Calculated properties

An ordered alloy formed by replacing 1 out of every 16 Ge atoms with Be in germanium in Fd-3m (R3m Ge15Be cell, zero net charge, [111] tensile loading, transverse and shear stresses relaxed) was studied in PBEsol, where its true stress at 1% elongation equals 1.12 GPa, its true stress at 2.5% elongation equals 2.68 GPa, its true stress at 5% elongation equals 4.93 GPa, its true stress at 7.5% elongation equals 7.24 GPa, its true stress at 10% elongation equals 9.54 GPa and its true stress at 12.5% elongation equals 11.4 GPa.
A Cl atom (in Cl2Mo; bonded to Mo; Cl-Mo 2.27 Å) of the adsorbed product of the step O-H* + (O)2MoCl3* → (O)3MoCl2* + HCl (earlier: MoCl5 binds at O-H and loses Cl as HCl, then the grafted group loses Cl as HCl to another O-H) on a-SiO2 with OH coverage of 4.1 nm⁻² (surface concentration Γ = 0.69 nm⁻²) was studied in HSE06 ΔSCF on r2SCAN+rVV10 geometries (remark: its lab check passed, but had no case like this; one small patch, and a learned potential made the glass; the surface is metastable, as it has a lower form; the product may have lower forms), where its Cl 2p3/2 core-level binding energy (CLBE, from the surface's pre-adsorption vacuum level, aligned to one measured peak) equals 204.88 eV.
Within rev-vdW-DF2, an ordered monolayer of the phosphonic acid C7H9O3P (R-PO(OH)2 → RPO3H* + ½ H2, R = benzyl) on clean Ru(0001) (remark: not checked against measurements; a small difference, which magnifies errors) is found to have a ΔE_rxn per additional molecule for a coverage change from 3.17 to 3.97 nm⁻² (exothermic if negative) of -2.5 eV and a ΔE_rxn per additional molecule for a coverage change from 3.97 to 4.54 nm⁻² (exothermic if negative) of -0.8 eV.
An O atom (neighbours Ga at 1.84 Å (which has 4 O), Ga at 1.94 Å (6 O), Ga at 2.02 Å (6 O), Ga at 2.22 Å (5 O)) in amorphous Ga2O3 (defect-free, quenched sample 8, 1 eV broadening, energy scale calibrated to ZnO's measured peak) was studied in r2SCAN with a full core hole (remark: such values missed their lab check; a learned potential made the glass), where its O K-edge absorption onset at a cross section of 0.25 Mb equals 533.11 eV, its normalized first moment of the O K-edge XAS spectrum over 528–548 eV equals 539.20 eV, its energy of the 1st of 3 peaks in the oxygen K-edge X-ray absorption spectrum equals 535.5 eV, its O K-edge XAS peak position (peak 2 of 3) equals 537.5 eV and its photon energy at the 3rd of 3 O K-edge absorption maxima equals 539.9 eV.
W on Si's site in RuSi in Pm-3m (rich limits set by the pure elements or spontaneous vacancies, ignoring other compounds) was studied in PBEsol on r2SCAN geometries (remark: not checked against measurements; may not be converged with the cell's size), where its solution energy of W under Ru-rich conditions, relative to bulk W equals 2.12 eV and its solution energy of W under Si-rich conditions, relative to bulk W equals 3.04 eV.
Within PBEsol on HSE06 geometries, antisite Ga on the P sublattice (Ga_{P}) in cubic gallium(III) phosphide (charge 0, spin 1, about C3v symmetry, nucleus: P with 4 Ga at 2.33 to 2.36 Å, 4.0 Å from the atom with the most spin, mean of 3 alike) (remark: the ground state is unsure) is found to have a Voronoi spin population of the atom of 0.024 electrons.
the ligand-exchange pathway from Ga(CH3)3 + GeH4 to GaH(CH3)2 + GeH3CH3 in the gas phase was studied in ωB97X-D3(BJ), where its ΔS_rxn at 298 K and 1 bar equals 12.7 J/(mol K) and its reaction zero-point energy change ΔE_ZPE equals 2.5 kJ mol⁻¹.
a 3-atom Mo cluster on bare hexagonal La2O3(0001) (minimum-energy configuration found, non-reacted with the surface) was studied in r2SCAN+rVV10 (remark: this method missed its lab check), where its energy per atom to break the cluster up completely into isolated adatoms on the surface equals 2.14 eV, its single-atom removal energy, referenced to an isolated adatom on the surface equals 3.14 eV, its E_form per atom (vs. bulk metal) equals 3.04 eV and its cluster binding energy per atom with respect to atoms in vacuum (> 0 if bound) equals 2.95 eV.
an O vacancy near the interface of amorphous Al2O3 on ZnO(11-20) (0.5 Å into the ZnO from interface 1) was studied in HSE06 (remark: one site in one model; a metastable level; this method missed its lab check), where its energy of the +2/+1 transition level relative to the valence-band edge of ZnO equals 2.32 eV and its energy of the +1/0 transition level relative to the valence-band edge of ZnO equals 1.93 eV.
A missing O atom next to a Ge dopant on an Al site (v_{O}–Ge_{Al}) in α-aluminium oxide (spin magnetic moments of 0 and 1 μB in charge states +1 and 0, respectively) was studied in HISS (remark: such barriers missed their lab check, and real ones can be far lower), where its classical electron trapping barrier from configuration-coordinate potential energy curves, defect charge +1 before capture equals 0.40 eV and its nonradiative electron capture barrier in the Marcus approximation, charge state +1 before capture equals 0.41 eV.
Within r²SCAN, Ag at an Ta site in a-Ni50Ta50 (averaged over sites) (remark: a learned potential made the glass) is found to have a QB(Ag) of -0.64 e, a Bader region volume of the Ag atom of 16.9 Å3, a magnetic moment of Ag of 0 Bohr magnetons and a nearest-neighbor distance of Ag of 2.50 Å.
An As dopant on an O site (As_{O}) in wurtzite zinc(II) oxide in P63mc (μ_tot(q = +2) = 1 μB, μ_tot(q = +1) = 2 μB, q = +2 in a metastable atomic configuration) was studied in r²SCAN (remark: one charge is never the lowest (negative U); one charge would lose its carrier to a band; such energies were too low in their lab check), where its vertical emission energy for radiative electron capture at charge state +2 equals 1.10 eV and its vertical valence-band-to-defect transition energy, initial charge +2 equals 0.16 eV.